We ran r2SCAN+rVV10 on Pca2₁ Hf0.5Zr0.5O2:N (3.12% anion-site substitution, 1.56% of O sites vacant for charge compensation) ((001) film, in-plane biaxial strain -2%, a single quasi-random Hf16Zr16O61N2 configuration) and found that its mean atomic charge of Hf from Bader analysis is 2.71 e, its mean atomic charge of Zr from Bader analysis is 2.67 e, its mean atomic charge of O from Bader analysis is -1.35 e and its mean atomic charge of N from Bader analysis is -1.70 e.
When ferroelectric orthorhombic HfO2 (space group Pca21) with 3.12% of the anion sites occupied by S (fully relaxed Hf32O62S2 supercell) is calculated with r2SCAN+rVV10, the mean atomic charge of Hf from Bader analysis is 2.71 e, the mean atomic charge of O from Bader analysis is -1.36 e and the mean atomic charge of S from Bader analysis is -1.15 e.